Calculated properties

With scalar-relativistic r2SCAN, we obtain for a neutral H atom interacting with a neutral Ca atom in vacuum (lab energies for Ca on stationary H, classical scattering off the repulsive wall of the lowest electronic state found) (remark: not checked against measurements) a nuclear stopping cross section (at 4076 eV) of 162 eV Å², a nuclear stopping cross section (at 12228 eV) of 206 eV Å², a nuclear stopping cross section (at 40760 eV) of 199 eV Å² and a nuclear stopping cross section (at 122280 eV) of 156 eV Å². Calculations on a neutral Fe atom interacting with a neutral Rh atom in vacuum (lab energies for Fe on stationary Rh, classical scattering off the repulsive wall of the lowest electronic state found) with scalar-relativistic r2SCAN (remark: not checked against measurements) yield a nuclear stopping cross section (at 154 eV) of 259 eV Å², a nuclear stopping cross section (at 463 eV) of 504 eV Å², a nuclear stopping cross section (at 1543 eV) of 962 eV Å² and a nuclear stopping cross section (at 4628 eV) of 1560 eV Å².